Computed values

1. first intermediate in the aqueous cleavage of the Si-O bond of Si(OH)F2-OH by H3PO4, 3 further explicit waters, etchant at 1 mol/L, associative path; at this point: adduct: ωB97M-V/SMD//B3LYP-D4 Wiberg bond index (WBI) for the Si-O bond to the departing group 0.69, IAO charge on the central Si atom 1.98 e, leaving-oxygen IAO charge -0.88 e
2. fourth transition state in the aqueous cleavage of the Si-O bond of SiF3-OGe(OH)3 (a cluster model of SiGe's oxide) by acid hydrolysis with H3O⁺, 3 further explicit waters, etchant at 1 mol/L, associative path; at this point: Si-O breaks: ωB97M-V/SMD//B3LYP-D4 Wiberg bond index (WBI) for the Si-O bond to the departing group 0.24, IAO charge on the central Si atom 2.06 e, leaving-oxygen IAO charge -0.81 e
3. third transition state in the aqueous cleavage of the Si-O bond of Si(OH)2F-OSi(OH)3 (a cluster model of SiO2) by H2O2 (keeping its O-O bond), 3 further explicit waters, etchant at 1 mol/L, associative path; at this point: Si-O breaks: ωB97M-V/SMD//B3LYP-D4 Wiberg bond index (WBI) for the Si-O bond to the departing group 0.21, IAO charge on the central Si atom 1.96 e, leaving-oxygen IAO charge -0.88 e
4. first transition state for Si–O bond cleavage in Si(OSiH₃)(OH)₂-OSiH₃ (SiO₂ cluster model) by H₂SO₄ in water, 3 further explicit waters, etchant at 1 mol/L, its parts already together, associative path; at this point: Si-O forms and 2 H transfers: ωB97M-V/SMD//B3LYP-D4 Wiberg bond index (WBI) for the Si-O bond to the departing group 0.53, IAO charge on the central Si atom 1.86 e, leaving-oxygen IAO charge -0.97 e, Wiberg index of the developing Si···O bond 0.35
5. the third intermediate in the aqueous cleavage of the Si-O bond of Si-OH at a corner of the cage Si4O6, whose other corners bear H (a cluster model of SiO2) by HF, 3 further explicit waters, etchant at 1 mol/L, associative path; at this point: adduct: ωB97M-V/SMD//B3LYP-D4 Wiberg bond index (WBI) for the Si-O bond to the departing group 0.40, IAO charge on the central Si atom 1.86 e, leaving-oxygen IAO charge -0.69 e, WBI of the newly formed Si–F bond 0.53
6. second transition structure along the aqueous pathway for NH₃-facilitated Si–O scission by water in SiO₂ modeled as a SiF₃-OSi(OH)₃ cluster, 3 further explicit waters, etchant at 1 mol/L, associative path; at this point: 2 H transfers: ωB97M-V/SMD//B3LYP-D4 Wiberg bond index (WBI) for the Si-O bond to the departing group 0.69, IAO charge on the central Si atom 2.02 e, leaving-oxygen IAO charge -1.03 e
7. the sixth transition state in the aqueous cleavage of the Si-O bond of SiF3-OSi(NH2)3 (a cluster model of silicon oxynitride) by water (helped by H3PO4), 3 further explicit waters, etchant at 1 mol/L, associative path; at this point: Si-O breaks: ωB97M-V/SMD//B3LYP-D4 Wiberg bond index (WBI) for the Si-O bond to the departing group 0.17, IAO charge on the central Si atom 1.97 e, leaving-oxygen IAO charge -0.87 e
8. first reaction intermediate formed when HF breaks the Si-O bond of SiF₃-OSiH₃ (a model cluster for SiO₂) in water, 3 further explicit waters, etchant at 1 mol/L, associative path; at this point: adduct: ωB97M-V/SMD//B3LYP-D4 Wiberg bond index (WBI) for the Si-O bond to the departing group 0.67, IAO charge on the central Si atom 2.05 e, leaving-oxygen IAO charge -1.01 e
9. the first intermediate in the aqueous cleavage of the Si-O bond of Si(OH)2-O in the ring Si(OH)2O(Si(OH)2O) (a cluster model of strained SiO2) by HF with H3O⁺, 3 further explicit waters, etchant at 1 mol/L, its parts already together, associative path; at this point: adduct: ωB97M-V/SMD//B3LYP-D4 Wiberg bond index (WBI) for the Si-O bond to the departing group 0.48, IAO charge on the central Si atom 1.95 e, leaving-oxygen IAO charge -0.86 e, WBI of the newly formed Si–F bond 0.54
10. first transition state in the aqueous cleavage of the Si-O bond of Si(OSi(OH)3)2(OH)-OSi(OH)3 (a cluster model of SiO2) by HF2⁻, 3 further explicit waters, etchant at 1 mol/L, associative path; at this point: Si-F forms and H transfer: ωB97M-V/SMD//B3LYP-D4 Wiberg bond index (WBI) for the Si-O bond to the departing group 0.69, IAO charge on the central Si atom 1.92 e, leaving-oxygen IAO charge -1.02 e, Wiberg index of the developing Si···F bond 0.23
11. first intermediate in the aqueous cleavage of the Si-O bond of Si(OSi(OH)3)2F-OSi(OH)3 (a cluster model of SiO2) by water (helped by H3PO4), 3 further explicit waters, etchant at 1 mol/L, associative path; at this point: adduct: ωB97M-V/SMD//B3LYP-D4 Wiberg bond index (WBI) for the Si-O bond to the departing group 0.69, IAO charge on the central Si atom 1.96 e, leaving-oxygen IAO charge -1.02 e
12. second transition structure along the aqueous pathway for H₃PO₄-facilitated Si–O scission by water in SiO₂ modeled as a Si(OH)₃-OSi(OH)F₂ cluster, 3 further explicit waters, etchant at 1 mol/L, associative path; at this point: H transfer: ωB97M-V/SMD//B3LYP-D4 Wiberg bond index (WBI) for the Si-O bond to the departing group 0.52, IAO charge on the central Si atom 1.89 e, leaving-oxygen IAO charge -1.03 e
13. second intermediate species formed as NH₃ splits the silicon–oxygen bond of Si(OSiH₃)₂(OH)-OSiH₃ (a cluster mimicking SiO₂) in aqueous solution, 3 further explicit waters, etchant at 1 mol/L, associative path; at this point: adduct: ωB97M-V/SMD//B3LYP-D4 Wiberg bond index (WBI) for the Si-O bond to the departing group 0.58, IAO charge on the central Si atom 1.79 e, leaving-oxygen IAO charge -1.02 e, WBI of the newly formed Si–N bond 0.44
14. the first transition state in the aqueous cleavage of the Si-O bond of Si(OSiH3)F2-OSiH3 (a cluster model of SiO2) by HF, 1 further explicit water, etchant at 1 mol/L, associative path; at this point: Si-F forms and H transfer: ωB97M-V/SMD//B3LYP-D4 Wiberg bond index (WBI) for the Si-O bond to the departing group 0.73, IAO charge on the central Si atom 2.01 e, leaving-oxygen IAO charge -1.02 e, Wiberg index of the developing Si···F bond 0.26
15. second transition state in the aqueous cleavage of the Si-O bond of Si(C3H7)(OH)2-OSiH3 (a cluster model of a low-k film or a silane's monolayer) by water (helped by H3PO4), 3 further explicit waters, etchant at 1 mol/L, associative path; at this point: Si-O breaks and 2 H transfers: ωB97M-V/SMD//B3LYP-D4 Wiberg bond index (WBI) for the Si-O bond to the departing group 0.40, IAO charge on the central Si atom 1.76 e, leaving-oxygen IAO charge -0.89 e
16. second transition state in the aqueous cleavage of the Si-O bond of SiF3-OGe(OH)3 (a cluster model of SiGe's oxide) by water (helped by H3PO4), 3 further explicit waters, etchant at 1 mol/L, associative path; at this point: Si-O forms: ωB97M-V/SMD//B3LYP-D4 Wiberg bond index (WBI) for the Si-O bond to the departing group 0.67, IAO charge on the central Si atom 2.00 e, leaving-oxygen IAO charge -0.97 e, Wiberg index of the developing Si···O bond 0.06
17. the third intermediate in the aqueous cleavage of the Si-O bond of SiF3-OSi(CH3)3 (a cluster model of a silylated oxide or low-k film) by water (helped by H3PO4), 3 further explicit waters, etchant at 1 mol/L, associative path; at this point: adduct: ωB97M-V/SMD//B3LYP-D4 Wiberg bond index (WBI) for the Si-O bond to the departing group 0.42, IAO charge on the central Si atom 2.03 e, leaving-oxygen IAO charge -0.82 e
18. second intermediate species formed as H₂SO₄ splits the silicon–oxygen bond of Si(OSiH₃)₂F-OSiH₃ (a cluster mimicking SiO₂) in aqueous solution, 3 further explicit waters, etchant at 1 mol/L, its parts already together, associative path; at this point: adduct: ωB97M-V/SMD//B3LYP-D4 Wiberg bond index (WBI) for the Si-O bond to the departing group 0.38, IAO charge on the central Si atom 1.92 e, leaving-oxygen IAO charge -0.83 e
19. third transition state in the aqueous cleavage of the Si-O bond of SiH-O at a corner of the cage Si4O6, whose other corners bear H (a cluster model of hydrogen silsesquioxane) by water (helped by H3PO4), 3 further explicit waters, etchant at 1 mol/L, associative path; at this point: Si-O breaks: ωB97M-V/SMD//B3LYP-D4 Wiberg bond index (WBI) for the Si-O bond to the departing group 0.56, IAO charge on the central Si atom 1.58 e, leaving-oxygen IAO charge -1.01 e
20. second transition state in the aqueous cleavage of the Si-O bond of SiF2-O in the ring SiF2O(SiH2O)4 (a cluster model of SiO2) by acid hydrolysis with H3O⁺, 3 further explicit waters, etchant at 1 mol/L, associative path; at this point: H transfer: ωB97M-V/SMD//B3LYP-D4 Wiberg bond index (WBI) for the Si-O bond to the departing group 0.47, IAO charge on the central Si atom 1.99 e, leaving-oxygen IAO charge -0.90 e
21. third intermediate in the aqueous cleavage of the Si-O bond of Si(NH2)3-OSiH3 (a cluster model of silicon oxynitride) by water (helped by H3PO4), 3 further explicit waters, etchant at 1 mol/L, associative path; at this point: adduct: ωB97M-V/SMD//B3LYP-D4 Wiberg bond index (WBI) for the Si-O bond to the departing group 0.70, IAO charge on the central Si atom 1.80 e, leaving-oxygen IAO charge -1.01 e
22. second intermediate in the aqueous cleavage of the Si-O bond of Si(OH)2F-OSi(OH)3 (a cluster model of SiO2) by two HF, 3 further explicit waters, etchant at 1 mol/L, its parts already together, associative path; at this point: adduct: ωB97M-V/SMD//B3LYP-D4 Wiberg bond index (WBI) for the Si-O bond to the departing group 0.37, IAO charge on the central Si atom 1.99 e, leaving-oxygen IAO charge -0.88 e
23. the third intermediate in the aqueous cleavage of the Si-O bond of SiF-O at a corner of the cage Si4O6, whose other corners bear H (a cluster model of SiO2) by H3PO4, 3 further explicit waters, etchant at 1 mol/L, associative path; at this point: adduct: ωB97M-V/SMD//B3LYP-D4 Wiberg bond index (WBI) for the Si-O bond to the departing group 0.40, IAO charge on the central Si atom 1.87 e, leaving-oxygen IAO charge -0.85 e
24. the first transition state in the aqueous cleavage of the Si-O bond of Si(OH)3-OAs(OH)2 (a cluster model of arsenic-doped oxide) by water, 3 further explicit waters, in pure water, associative path; at this point: Si-O forms: ωB97M-V/SMD//B3LYP-D4 Wiberg bond index (WBI) for the Si-O bond to the departing group 0.67, IAO charge on the central Si atom 1.88 e, leaving-oxygen IAO charge -0.96 e, Wiberg index of the developing Si···O bond 0.17
25. second intermediate in the aqueous cleavage of the Si-O bond of Si(OPO(OH)2)(OSiH3)2-OSiH3 (a cluster model of SiO2) by H3PO4, 3 further explicit waters, etchant at 1 mol/L, associative path; at this point: adduct: ωB97M-V/SMD//B3LYP-D4 Wiberg bond index (WBI) for the Si-O bond to the departing group 0.70, IAO charge on the central Si atom 1.89 e, leaving-oxygen IAO charge -1.00 e
26. third transition state in the aqueous cleavage of the Si-O bond of SiF3-OB(OH)3⁻ (a cluster model of borosilicate glass) by OH⁻, 3 further explicit waters, etchant at 1 mol/L, associative path; at this point: 2 H transfers: ωB97M-V/SMD//B3LYP-D4 (remark: continuum solvation is poor at so high a charge) Wiberg bond index (WBI) for the Si-O bond to the departing group 0.52, IAO charge on the central Si atom 1.93 e, leaving-oxygen IAO charge -0.82 e
27. the transition state in the aqueous cleavage of the Si-O bond of Si(CH3)3-OSi(OH)3 (a cluster model of a silylated oxide or low-k film) by HF with HCl, 3 further explicit waters, etchant at 1 mol/L, its parts already together, direct path with no adduct; at this point: Si-F forms, Si-O breaks and 2 H transfers: ωB97M-V/SMD//B3LYP-D4 Wiberg bond index (WBI) for the Si-O bond to the departing group 0.38, IAO charge on the central Si atom 1.52 e, leaving-oxygen IAO charge -0.86 e, Wiberg index of the developing Si···F bond 0.23
28. Si(CH₂Cl)(OH)₂-OSiH₃ (solvent: water), before any attack on the bond shown by the dash: ωB97M-V/SMD//B3LYP-D4 Wiberg bond index (WBI) for the Si-O bond to the departing group 0.73, IAO charge on the central Si atom 1.87 e, leaving-oxygen IAO charge -1.02 e, HOMO level -10.372 eV, E_LUMO (possibly a diffuse state) 0.676 eV
29. second intermediate species formed as HF splits the silicon–oxygen bond of Si(OH)₃-OSiH₃ (a cluster mimicking SiO₂) in aqueous solution, 4 further explicit waters, etchant at 1 mol/L, associative path; at this point: adduct: ωB97M-V/SMD//B3LYP-D4 Wiberg bond index (WBI) for the Si-O bond to the departing group 0.39, IAO charge on the central Si atom 1.92 e, leaving-oxygen IAO charge -0.88 e, WBI of the newly formed Si–F bond 0.52
30. second intermediate species formed as HF splits the silicon–oxygen bond of Si(OSiH₃)₃-OSiH₃ (a cluster mimicking SiO₂) in aqueous solution, 3 further explicit waters, etchant at 1 mol/L, associative path; at this point: adduct: ωB97M-V/SMD//B3LYP-D4 Wiberg bond index (WBI) for the Si-O bond to the departing group 0.35, IAO charge on the central Si atom 1.91 e, leaving-oxygen IAO charge -0.85 e, WBI of the newly formed Si–F bond 0.52
31. intermediate in the aqueous cleavage of the Si-O bond of Si(OCH3)2(CH2CH2CH3)-OCH3 by OH⁻, 3 further explicit waters, etchant at 1 mol/L, associative path; at this point: adduct: ωB97M-V/SMD//B3LYP-D4 Wiberg bond index (WBI) for the Si-O bond to the departing group 0.49, IAO charge on the central Si atom 1.74 e, leaving-oxygen IAO charge -0.74 e
32. the second transition state in the aqueous cleavage of the Si-O bond of Si(OH)2F-OSiH3 (a cluster model of SiO2) by NH3, 3 further explicit waters, etchant at 1 mol/L, associative path; at this point: Si-O forms: ωB97M-V/SMD//B3LYP-D4 Wiberg bond index (WBI) for the Si-O bond to the departing group 0.62, IAO charge on the central Si atom 1.90 e, leaving-oxygen IAO charge -1.00 e, Wiberg index of the developing Si···O bond 0.05